When LaYNb₂O₈ (C2) is calculated with PBEsol, the mean distance from La to its 8 nearest neighbours is 2.455 Å and the mean distance from Y to its 8 nearest neighbours is 2.371 Å.